| Crystal | Symmetry | Theory | Result |
|---|---|---|---|
| cadmium zinc thiocyanate | C2, No. 5 | r²SCAN | volume 30 Å³ per atom |
| Si2B2O7 | P1 | r2SCAN+rVV10 | calculated density 2.34 g/cm3; decomposition energy (negative if stable) 51 meV atom⁻¹; E_coh 6.62 eV per atom |